Computed values

Task: estimate the r²SCAN result for the (0001) surface of Cd4Nb2O9 (P-3c1).
Answer: surface energy σ 0.7 J/m²

Task: estimate the GGA-PBEsol result for the (21-31) surface of Cd3Ga3SbSi2O14 (P321).
Answer: surface energy σ 1.1 J/m²

Q: What does r2SCAN+rVV10 give for the (0001) surface of LiLu2CuSe4 (R3m) (another cut) (remark: may be polar)?
A: The surface energy σ is 0.8 J/m².

Q: What does r²SCAN give for the (001) surface of In3AsSe3 (Cm) (remark: may be polar)?
A: The surface energy σ is 0.5 J/m².

Q: What does r²SCAN give for TiZrSi (112) (I4/mmm, No. 139)?
A: The surface energy σ is 1.9 J/m².

Task: estimate the r²SCAN result for SnSrTe2 (01-12) (P-3m1, No. 164).
Answer: surface energy σ 0.3 J/m²

Task: estimate the r²SCAN result for Al4NiFe3 (101) (P4/mmm, No. 123).
Answer: surface energy σ 2.2 J/m²

Task: estimate the r²SCAN result for La2Si3 (013) (Imm2, No. 44).
Answer: surface energy σ 0.7 J/m²

Task: estimate the r²SCAN result for MoVTiN3 (12-2) (P21/m, No. 11).
Answer: surface energy σ 2.6 J/m²

Q: What does r²SCAN give for weberite-type Ca2Sb2O7 (110)?
A: The surface energy σ is 1.3 J/m².

Q: What does r²SCAN give for Ir3Fe13 (211) (P4/mmm, No. 123)?
A: The surface energy σ is 2.7 J/m².

Task: estimate the r²SCAN result for the (101) surface of Ca2Hf9P12 (C2/m).
Answer: surface energy σ 0.8 J/m²

Q: What does r²SCAN give for SnLa2O (010) (P21/c, No. 14)?
A: The surface energy σ is 0.7 J/m².

Q: What does r2SCAN+U give for the (210) surface of Ni4Ta7VO24 (P1)?
A: The surface energy σ is 1.2 J/m².

Q: What does r²SCAN give for Ni3P-type Ta3Ge (100)?
A: The surface energy σ is 2.6 J/m².

Task: estimate the r2SCAN+rVV10 result for RhMgSb (331) (F-43m, No. 216).
Answer: surface energy σ 1.2 J/m²

Q: What does r2SCAN+rVV10 give for ZrNa2Ge2O7 (012) (P-1, No. 2)?
A: The surface energy σ is 1.1 J/m².

Q: What does r²SCAN give for the (210) surface of LiRhAl2 (Fm-3m)?
A: The surface energy σ is 1.6 J/m².

Q: What does GGA-PBEsol give for Cu2Ba2Te (01-15) (R-3m, No. 166)?
A: The surface energy σ is 0.4 J/m².

Task: estimate the r2SCAN+rVV10 result for Nb5Ge3C (11-21) (P63/mcm, No. 193).
Answer: surface energy σ 2.5 J/m²

Task: estimate the r²SCAN result for the (021) surface of Ti3Fe3AlSb3 (Imm2) (no spin) (remark: may be polar).
Answer: surface energy σ 1.6 J/m²

Q: What does r2SCAN+U give for BeCuO2 (101) (P42/mmc, No. 131) (remark: may be polar)?
A: The surface energy σ is 1.5 J/m².

Task: estimate the r²SCAN result for PtBi2O4 (101) (P4/ncc, No. 130).
Answer: surface energy σ 0.5 J/m²

Q: What does r²SCAN give for Ag5Os6Re3Hf12 (100) (Cmmm, No. 65)?
A: The surface energy σ is 1.3 J/m².

Task: estimate the r2SCAN+rVV10 result for CuRuScTe (100) (F-43m, No. 216).
Answer: surface energy σ 0.7 J/m²

Q: What does r²SCAN give for Ta2TiC3 (001) (Immm, No. 71)?
A: The surface energy σ is 1.8 J/m².

Task: estimate the r²SCAN result for Sn6PdPr2 (150) (Cmmm, No. 65).
Answer: surface energy σ 0.9 J/m²

Q: What does r2SCAN+D4 give for a (101) slab of (C16H17ONSe)(C16H17O2N) (P1, No. 1)?
A: The surface energy σ is 0.1 J/m².

Q: What does r²SCAN give for the (30-1) surface of Zn2Sn2AsP3 (C2)?
A: The surface energy σ is 0.8 J/m².

Task: estimate the r2SCAN+rVV10 result for Al3KAs2S2 (001) (I-4m2, No. 119) (remark: may be polar).
Answer: surface energy σ 1.1 J/m²

Task: estimate the GGA-PBEsol result for CsCl-type IrHf (221).
Answer: surface energy σ 1.8 J/m²

Q: What does r²SCAN give for Ni4MgNd (210) (F-43m, No. 216)?
A: The surface energy σ is 1.7 J/m².